DFT results

Calculations on BaTiO3 (Amm2) (on the lattice of PbTiO3) with GW (G0W0@PBE) yield a calculated band gap of 3.93 eV. In experiments on unstrained BaTiO3 (tetragonal, P4mm), the band gap is 3.3 eV. Calculations on Ga1 N7 Sc5 Y1 (Cm, no. 8) (+2.4% (001) biaxial strain, out-of-plane dimension fixed) with GGA-PBEsol yield a calculated min. direct gap of 0.993 eV.